Calculations on Ir4Mo11Cd in P1, #1 (middle pair) with HSEsol (remark: doubtful: it includes the strain energy of another functional's geometry) yield an E(pair) − E(isolated defects) of 0.434 eV. With DFT (PBEsol), we obtain for SnCd6Si5P9As3 in P1, #1 (middle pair) an E(pair) − E(isolated defects) of -0.068 eV.